DFT results

Crystal, Space group, Case, Method, Remark, Result
Be2Sn2AsP3, C2, -, strained cells' stresses (r2SCAN+rVV10), -, AMSET input longitudinal modulus 149 GPa
CaNi2Ge2(1 0 3) surface, "I4/mmm, tetragonal", NSP calculation, GGA-PBEsol, -, WF 4.03 eV
LaNi2GeAs, "P4/nmm, tetragonal", -, r²SCAN, -, net magnetization 0.00 Bohr magnetons per atom
CsCu4Se3, "P4/mmm, tetragonal", -, GGA-PBEsol, -, formation energy per atom -0.36 eV/atom
Cu2In2TeS3, "C2, monoclinic", -, "MPB, on r2SCAN+rVV10 with the gap of HSE06", -, shortest anomalous-dispersion wavelength λ_min of a waveguide 1440 nm
TiSnO4, I41md, -, HSE, -, calculated lowest direct bandgap 3.45 eV
YZr2N3, "P-3m1, trigonal", spin-orbit: if heavy, r²SCAN, -, "r2SCAN electron-phonon resistivity at 300 K in the lowest-resistivity direction, including any SOC correction 17.95 μΩ-cm; maximum-to-minimum directional resistivity ratio from r2SCAN with any spin-orbit coupling correction 1.17; phonon contribution to the electrical resistivity at 77 K (Ziman formula) 1.51 μΩ-cm; phonon-limited TCR at 300 K (r2SCAN, including any SOC correction) 0.441 % per K; r2SCAN Drude scattering time τ of electrons at 300 K, including any SOC correction 6.7 fs; plasma frequency (r2SCAN, with any SOC correction) 6.20 eV"
Zn4Se3S, "R3m, rhombohedral", -, r²SCAN, -, calculated lowest direct bandgap 1.91 eV
CaGa2N2, "R-3m, rhombohedral", -, HSE, -, calculated band-gap energy 2.35 eV
cobalt arsenide sulfide(1 0 0) surface, "P2_13, cubic", NSP calculation, r2SCAN+rVV10, -, ionization energy 5.30 eV
lithium aluminum molybdate, "P-1, triclinic", -, HSE, without LO-TO splitting, highest phonon wavenumber at q = 0 (without LO–TO splitting) 1041 cm⁻¹
Sr3In2P4, "Pnnm, orthorhombic", "temperature: 600, bands: hse06, carriers: electrons, doping: 19", strained cells' stresses (r2SCAN+rVV10), -, AMSET input longitudinal modulus 92 GPa
CaZn2O3, "Cmc2_1, orthorhombic", -, "r2SCAN, Reuss's bound at 300 K", -, bulk modulus in the Reuss approximation at T = 300 K from the r2SCAN meta-GGA 114.5 GPa
Th2SI2, R-3m, -, "r2SCAN, from the optical spectrum", -, conduction-electron plasma energy 3.20 eV
Lu4Zr3O12(1 1 1) surface, "P-1, triclinic", -, r²SCAN, -, surface energy per unit area 1.01 J m-2
Ba4Ta2O9(01-11) surface, "P321, trigonal", -, r²SCAN, -, surface energy per unit area 0.88 J m-2